DFT results

At the r²SCAN on HSE06 geometries level, a nearest-neighbor Ti_Al–Li_Al pair in wurtzite AlN (charge 0, spin 1/2, about Cs symmetry, nucleus: Al with 4 N at 1.87 to 1.91 Å, 1.89 Å from the atom with the most spin, mean of 2 alike) (remark: the isotropic part lacks core polarization) shows a ²⁷Al isotropic hyperfine coupling constant of -25.8 MHz and an axial part b of the aluminum-27 hyperfine interaction (A∥ = A_iso + 2b) of 0.71 MHz. According to HSE06 hybrid DFT, Ir_i in sapphire (Al2O3) (charge -2, spin 1/2, about C1 symmetry, nucleus: Al with 5 O at 1.80 to 2.20 Å, 2.29 Å from the atom with the most spin) (remark: a lower, rearranged state exists; the isotropic part lacks core polarization) has a ²⁷Al isotropic hyperfine coupling constant of 29.2 MHz and an axial part b of the aluminum-27 hyperfine interaction (A∥ = A_iso + 2b) of 3.51 MHz.